First-principles data

tetragonal Li2U3O7(PO4)2 (I41/amd) / DFT-r2SCAN / stiffness matrix element C11: 183 GPa / stiffness matrix element C12: 37.8 GPa / stiffness matrix element C13: 39.4 GPa / stiffness matrix element C33: 98.0 GPa / stiffness matrix element C44: 23.3 GPa / stiffness matrix element C66: 5.6 GPa
tetragonal BaPd2P4 (I4/mmm) / DFT-r2SCAN / stiffness matrix element C11: 145 GPa / stiffness matrix element C12: 74.3 GPa / stiffness matrix element C13: 73.1 GPa / stiffness matrix element C33: 138 GPa / stiffness matrix element C44: 44.3 GPa / stiffness matrix element C66: 27.0 GPa
ζ-CoZn13 / DFT-r2SCAN / stiffness matrix element C46: -2.3 GPa
Cr2MnFeAl2 (P4mm) / DFT-r2SCAN / stiffness matrix element C11: 140 GPa / stiffness matrix element C12: 55.0 GPa / stiffness matrix element C13: 93.7 GPa / stiffness matrix element C33: 133 GPa / stiffness matrix element C44: 129 GPa / stiffness matrix element C66: 116 GPa
TaSbS4 (P2/m) / r2SCAN+rVV10 / stiffness matrix element C44: 4.7 GPa / stiffness matrix element C55: 7.9 GPa / stiffness matrix element C66: 58.8 GPa / stiffness matrix element C15: 1.0 GPa / stiffness matrix element C25: -1.6 GPa / stiffness matrix element C35: -0.2 GPa
orthorhombic NpH3 (Cmc21) / DFT-r2SCAN / stiffness matrix element C44: 32.4 GPa / stiffness matrix element C55: 31.5 GPa / stiffness matrix element C66: 60.7 GPa
rhombohedral Ba3CaMg8 (R3m) / DFT-r2SCAN / stiffness matrix element C11: 43.4 GPa / stiffness matrix element C12: 15.5 GPa / stiffness matrix element C13: 14.8 GPa / stiffness matrix element C33: 42.4 GPa / stiffness matrix element C44: 13.3 GPa / stiffness matrix element C14: -1.8 GPa
rhombohedral Y4Cu2ZnGa (R-3m) / DFT-r2SCAN / stiffness matrix element C11: 125 GPa / stiffness matrix element C12: 47.1 GPa / stiffness matrix element C13: 43.2 GPa / stiffness matrix element C33: 122 GPa / stiffness matrix element C44: 34.3 GPa / stiffness matrix element C14: -6.6 GPa
tetragonal FeCoNi (I4mm) / DFT-r2SCAN (remark: elastically unstable) / stiffness matrix element C11: 401 GPa / stiffness matrix element C12: 71.8 GPa / stiffness matrix element C13: 147 GPa / stiffness matrix element C33: 304 GPa / stiffness matrix element C44: 75.1 GPa / stiffness matrix element C66: -14.8 GPa
orthorhombic ScHfZn6 (Amm2) / DFT-r2SCAN / stiffness matrix element C11: 197 GPa / stiffness matrix element C12: 79.0 GPa / stiffness matrix element C13: 49.8 GPa / stiffness matrix element C22: 115 GPa / stiffness matrix element C23: 92.3 GPa / stiffness matrix element C33: 167 GPa
rhombohedral BaMn(BO3)2 (R-3) / r2SCAN+U / stiffness matrix element C11: 268 GPa / stiffness matrix element C12: 69.2 GPa / stiffness matrix element C13: 85.0 GPa / stiffness matrix element C33: 113 GPa / stiffness matrix element C44: 33.4 GPa / stiffness matrix element C14: 18.0 GPa
orthorhombic NbO2I (Pnma) / r2SCAN+rVV10 / stiffness matrix element C11: 41.7 GPa / stiffness matrix element C12: 19.8 GPa / stiffness matrix element C13: 9.0 GPa / stiffness matrix element C22: 192 GPa / stiffness matrix element C23: 30.9 GPa / stiffness matrix element C33: 157 GPa